Computed values

When CaH2 (Fm-3m) (started as Pbcn) is calculated with AM05 (remark: doubtful: it includes the strain energy of another functional's geometry), the energy relative to the rutile structure is -100.7 meV/atom.
When tantalum dioxide (I41/amd) is calculated with WC (remark: doubtful: it includes the strain energy of another functional's geometry), the energy relative to the rutile structure is 4.36 meV/atom.